First-principles data

1. MgB6 (space group Pm-3m): DFT (PBEsol) volume 10 Å³ per atom
2. NaLi2MoF6 (space group R-3): DFT (PBEsol) (remark: doubtful) hole mass (harmonic mean over directions) 8.892 m_e